| Formula | Space group | System | Functional | Remark | Formation energy [eV/atom] |
|---|---|---|---|---|---|
| hexagonal Au3 W1 | P63/mmc | - | PET-OMat-S (machine-learned potential) | - | 0.51 |
| tetragonal Al1 Ni4 Zn3 | I4/mmm | - | HSE06 | - | -0.38 |
| orthorhombic Mo2 Ni1 Rh1 | Cmmm | - | HSE06 | - | -0.02 |
| trigonal Al1 Ga2 Ni2 | P-3m1 | - | r2SCAN | - | -0.51 |
| tetragonal Au1 Ga1 Se2 | I-42d | - | r2SCAN | - | -0.38 |
| rhombohedral S2 Se1 Zr3 | R32 | - | PBEsol | - | -1.68 |
| rhombohedral Cu4 P10 Sn1 | R3m | - | r2SCAN | - | -0.18 |
| rhombohedral Ge8 S1 Se3 Te4 | R-3m | - | r2SCAN+rVV10+SOC | doubtful: it includes the strain energy of another functional's geometry | -0.07 |
| orthorhombic barium zincate (BaZnO2) | Cmcm | - | HSE06 | - | -2.13 |
| monoclinic calcium pyrotantalate (Ca2Ta2O7) | C2/m | - | PBEsol | - | -3.07 |
| triclinic As4 Mn1 | P-1 | - | r2SCAN+rVV10 | - | -0.08 |
| Li2CdSnTe3Se | Cm | - | WC | doubtful: it includes the strain energy of another functional's geometry | -0.56 |
| trigonal Cu3 Li1 S1 Se1 | P3m1 | - | LDA | - | -0.28 |
| trigonal Al2 Pd1 Pt3 Zr2 | P3m1 | - | OFR2 | - | -1.10 |
| tetragonal Ga2 In1 Na1 S4 | I4/m | - | PBEsol | - | -0.68 |
| SrMg2AsP | P3m1 | 1 + 1 superlattice | SOGGA | - | -0.90 |